Calculated properties

| Compound | Symmetry | System | Functional | Remark | Result |
|---|---|---|---|---|---|
| Sn4S7Se | R3m | +2% uniaxial strain along [0001] | HSE06@PBE | - | theoretical smallest direct gap 1.823 eV |
| LiCl | P63mc | -1.6% biaxial strain in the (0001) plane | DFT-PBEsol | - | strain normal to the (0001) plane 1.725 % |
| lanthanum triiodide (LaI3) | P63/m | - | DFT-PBE | - | volume 41.3 Å³ per atom |
| RbBaI3 | Pnma | - | DFT-PBE | - | theoretical smallest direct gap 3.545 eV |
| CdHgZnSe3 | P3m1 | - | DFT-PBEsol | - | density 6.453 g/cm³; mean distance to the nearest neighbour 2.542 Å; lattice constant a 4.196 Å; lattice constant c 10.38 Å; mean distance from the Se site to its 4 nearest neighbours 2.582 Å |
| CdZn3SO3 | Pm | +0.75% isotropic strain within the (001) plane | PET-OMat-S (machine-learned potential) | without LO-TO splitting | highest zone-center phonon 508 cm⁻¹ |
| M-type LuTaO4 | C2/c | -1% biaxial strain in the (010) plane | CHGNet 0.3.0 (machine-learned potential) | - | energy relative to the unstrained cell 2.441 meV/atom; mean in-plane stress, positive in tension -3.347 GPa |
| HfNbGe2O8 | I-4 | - | DFT (LDA) | doubtful | density of states within about 0.4 eV of the Fermi level 0.229 states/eV per atom |